Computed values

Within LAK, Pt13In9 (C2/m) (r2SCAN structure, axes b < c < a) is found to have a product ρλ of resistivity and mean free path (constant mean free path, from the conductivity's mean over directions) of 22.0 ×10⁻¹⁶ Ω m².

the aqueous cleavage of the Ge-Ge bond of Ge(GeH3)3-GeH3 (a cluster model of germanium) by F⁻ (3 further explicit waters, etchant at 1 mol/L, direct path with no adduct) was studied in ωB97M-V/SMD//B3LYP-D4 (remark: this method missed its lab check; in ωB97M-V/SMD it lies below a neighboring minimum, so is no barrier from that side), where its Gibbs energy of the first transition state relative to the separated reactants (Ge-F forms and Ge-Ge breaks, 25 °C) equals 143.9 kJ/mol.

Within DD-RSH-CAM, a Ti atom occupying an Al lattice site in cubic ordered In0.75Al0.25As (P-43m) (chemically ordered alloy) (remark: this method missed its lab check on levels) is found to have an emission width at 300 K (electron capture at charge +1) of 0.25 eV.

Within ωB97M-V//PBE0-D3(BJ), the gas-phase reaction SnHMe3 → SnHMe2 + Me is found to have a bond dissociation enthalpy at 298 K of 292.7 kJ/mol, a Gibbs energy of reaction at 298 K and 1 bar of 244 kJ/mol, a Gibbs energy of reaction at 500 K and 1 bar of 210 kJ/mol and a Gibbs energy of reaction at 700 K and 1 bar of 176 kJ/mol.

The reaction Si-O + H2 → Si-H + H-O of one molecule with one Si-O bond in a-SiOCN (11 at.% H, Si40O40N18C10H14 supercell) (at one 1.68 Å bond picked for a low transition state, with the attacked Si bonded to 2 O, 1 N and 1 C, and the leaving O to 2 Si at an angle of 153° to the bond) was studied in PBE0-D3(BJ) on r2SCAN+rVV10 geometries (remark: the glass is a bond-switching model), where its calculated gap of the cell at Γ (before the molecule comes) equals 6.46 eV, its calculated gap of the cell at Γ (with the molecule beside it, before it reacts) equals 6.54 eV, its calculated gap of the cell at Γ (at the transition state) equals 6.53 eV and its calculated gap of the cell at Γ (in the product) equals 6.49 eV.

Within CCSD(T)//ωB97X-D3(BJ), electron-impact ion-pair formation from gas-phase ReH4 giving ReH3⁺ and H⁻ (remark: not checked against measurements) is found to have a thermochemical threshold energy at 0 K of 9.73 eV.

A B atom (bonded to 4 H and B, and to 2 Ni of the surface) of intact adsorbed B2H6 on clean NiSi(010) surface (indexed in Pnma with b as the shortest axis) (adsorbate coverage of 0.89 per nm²) was studied in r2SCAN ΔSCF on r2SCAN+rVV10 geometries (remark: not checked against measurements; the thin slab distorts; the surface is metastable, as it has a lower form; at best metastable, as a reacted form is lower; a bond of the surface opens), where its core-level B 1s binding-energy shift (relative to B bonded to 4 H and B in gaseous B2H6, after adding the adsorbate-free surface's work function) equals -1.68 eV, its initial-state part of the B 1s shift (relative to B bonded to 4 H and B in gaseous B2H6, after adding the adsorbate-free surface's work function) equals 2.05 eV and its final-state (screening) part of the B 1s shift (relative to B bonded to 4 H and B in gaseous B2H6, after adding the adsorbate-free surface's work function) equals -3.73 eV.

Within LAK, the O vacancy in TaN(001)/m-HfO2(001)/TaN(001) (distance to the outermost electrode plane 8.9 Å, interface 2, in HfO2 (monoclinic), coordination 3 Hf, sheet density 7.5×10¹³ cm⁻²) (remark: one site in one model; unstable Bader basins) is found to have a number of Bader electrons that the electrode gains from the defect of 0.00.

t-phase HfO2 (P42/nmc) with 9.38% Be (cation-site basis) and 4.69% compensating O vacancies (O-site basis) (cell and ions relaxed to zero stress, single Hf29Be3O61 SQS cell) was studied in DFT (PBEsol) (remark: the same calculation in r2SCAN+rVV10 missed its lab check; the polar phase is strongly distorted; a more distorted form of the stress-free polar phase is lower; the tetragonal cell is distorted, and is tetragonal only on average), where its energy relative to the polar Pca21 phase equals -76.8 meV per formula unit.

the gas-phase reaction Ir(C5Me5)(C2H4)2 → Ir(C2H4)2 + C5Me5 was studied in PBE0-D3(BJ), where its shortest Ir-C distance to the leaving ligand in the reactant equals 2.175 Å, its longest Ir-C distance to the leaving ligand in the reactant equals 2.250 Å, its total Wiberg-Mayer bond order to the leaving ligand equals 1.24, its Bader charge on the leaving ligand in the reactant equals -0.13 e and its electronic dissociation energy to unrelaxed fragments equals 533 kJ/mol.

An interstitial C atom in monoclinic Ga2O3 (total magnetization (μB): 1 for q = +3, 0 for q = +2, metastable minimum for q = +2) was studied in HISS (remark: one charge is never the lowest (negative U); a lower electronic state was found; such values missed their lab check), where its vertical photoionization energy (electron release from charge +2) equals 4.90 eV.

the (332)[1-10] symmetric tilt grain boundary in θ-CuAl2 was studied in DFT (PBEsol) (remark: not checked against measurements; sensitive to the k-points), where its grain boundary energy equals 0.216 J/m².